ordered MoTaS2.5Te1.5 [#156] by DFT-LDA (remark: doubtful: it includes the strain energy of another functional's geometry) => energy of formation -0.8 eV/atom
ScMnGe [#62] by PET-OMat-S (machine-learned potential) => energy of formation -0.6 eV/atom
Ba2GaVO6 [#225] by mTASK => mean electron mass 1.90 m_e
CoBr3 [#12] by r2SCAN+rVV10 (remark: doubtful: two programs disagree under rev-vdW-DF2) => computed band gap 1.3 eV
Ag2ZnBr4 [Aem2] by GGA-PBEsol => volume 28 Å³/atom
BaBiS3 [#2] by MACE-MPA-0 (machine-learned potential) => volume 30 Å³/atom
Ce2Pt4ZnPb3 [#115] by PBEsol+SOC => density of states within about 0.2 eV of the Fermi level 2.133 states/eV per atom, largest spin moment on one atom 0.544 μB, largest orbital moment on one atom, in size 0.567 μB
ordered Sc0.25Al0.5Ga0.25N [#65] by r²SCAN => volume 9 Å³/atom
ScInB2O6 [#148] by evGW0@r2SCAN => computed band gap 6.7 eV
BaOsF6 [R-3m], at 2.5 GPa by HSE (remark: doubtful: the result may have an error that comes from the set-up or the analysis) => largest spin moment on one atom 1.237 μB
quaternary Heusler MnFeCoGa [#216], (001) biaxial strain, ε = +1.5% by LAK => density of states within about 0.2 eV of the Fermi level 0.382 states/eV per atom, mean Fermi velocity 5.265 10⁵ m/s, spin polarisation near the Fermi level -8.34 %, largest spin moment on one atom 3.325 μB
Cs2MoOCl5 [#107] by HSE => volume 32 Å³/atom